Calculated properties

Calculations on Ga2LuInO6 (R3) with PBEsol (remark: doubtful: the cell and its end members may not have kept one structure) yield a GaLuO3–GaInO3 mixing energy (R3 endmembers as reference) of 6.794 meV/atom.